First-principles data

PET-OMat-S (machine-learned potential) run on Hf₃Te₂ (I4/mmm), Rh atom occupying a Hf lattice site (Rh(Hf)) (10-fold site), 1/15 substitution (remark: doubtful: it includes the strain energy of another functional's geometry) finished: substitution energy = 0.0 eV